DFT results

| Formula | System | Theory | Remark | Result |
|---|---|---|---|---|
| clean Ge(001)-(2×1) apart from the reaction site | reaction NH* → N* + H* (decomposition of an adsorbed fragment; the group's H moves to a surface Ge atom that is bonded to its site) bridging neighbouring atoms of two dimers in one row (Ge and Ge), periodic surface cell, 2.56 nm² | transition-state theory on rev-vdW-DF2//r2SCAN+rVV10 | r2SCAN+rVV10 missed its lab check on barriers; the surface rearranged as it relaxed | log10 k (k in s⁻¹) at 300 °C -4.8; log10 k (k in s⁻¹) at 400 °C -2.1; log10 k (k in s⁻¹) at 500 °C -0.1 |
| the gas-phase ligand exchange Hf(CH3O)4 + Zn(C2H5)2 → Hf(C2H5)(CH3O)3 + Zn(C2H5)(CH3O) | - | ωB97X-D3(BJ) | - | r(Hf–O) of the reacting bond in the first reactant 1.93 Å; Mayer bond order of the first reactant's reacting hafnium–oxygen bond 0.98; Hf Hirshfeld charge (first reactant) 0.88 e; Zn–C bond length (reacting bond, second reactant) 1.96 Å; Mayer bond order (MBO) of the reactive Zn–C bond in the second reactant 0.97; zinc partial charge in reactant 2 (Hirshfeld scheme) 0.48 e |
| α-cristobalite SiO2(101) surface with 4.9 single silanol groups per nm² | band of the bend of OH bonded to In and Si (one mode per cell) at the reacting site after the step In-O-H* + HfCl4 → In-O-HfCl3* + HCl (earlier: InMe3 binds at O-H and loses Me as CH4, then H2O replaces the grafted group's Me with OH, releasing CH4 (twice)), supercell cross-section 1.6 nm² | rev-vdW-DF2 | not checked against measurements; the product may have lower forms | absolute IR intensity A per cell (E-field perpendicular to the surface) 49 km/mol |
| bare Pd(111) | O atom (bonded to C, and to Pd of the surface) of intact adsorbed Mo(CO)6, coverage 0.95 per nm² | PBEsol ΔSCF on r2SCAN+rVV10 geometries | not checked against measurements; at best metastable, as a reacted form is lower | core-level shift (CLS) of O 1s, after addition of the surface's pre-adsorption work function, with respect to O bound to C in the free hexacarbonylmolybdenum(0) molecule -3.54 eV |
| rearranged form of amorphous Al2O3 with F, then modified (O replaced by 2 F: 1.8 per nm²) | recoil ejection of AlF from the surface, single-trajectory MD, 13.15 eV recoil of the whole AlF group along the outward surface normal, 1 Al-O and 3 Al-F bonds to the surface, Al 1.46 Å below the highest atom, 1.11 nm² cell, 0 K, departing fragment including ligands taken along by the kicked atoms and excluding any that broke off | r2SCAN molecular dynamics | a learned potential made the glass | peak retarding force on the leaving fragment 6.24 eV/Å; rise of the departing fragment at the peak restoring force 1.19 Å |
| CO adsorbed on fluorinated hexagonal La2O3(0001), with 15.0 F per nm² | coverage 0.83 per nm², intact | HSE06-D3//r2SCAN+rVV10 | not checked against measurements; one of several forms of this termination; the surface is metastable, as it has a lower form | adsorption energy (negative if bound) -0.34 eV |
| silicon | nearest-neighbor Te_Si–B_Si pair, total magnetization (μB): 0 for q = +1, 1 for q = 0 | HISS | depends on the cell's size | configuration-coordinate difference ΔQ between the q = +1 and q = 0 equilibrium geometries 0.34 amu^½ Å; largest shift in atomic position between the relaxed +1 and 0 charge states 0.03 Å |
| splitting of Al(C2H5)F* into AlF* and C2H5* on the Ni2Al3(10-11) surface with aluminum as the outermost layer | - | optB88-vdW//rev-vdW-DF2 | this method puts whole depositions too far uphill | ΔE_rxn (species adsorbed separately) -0.36 eV |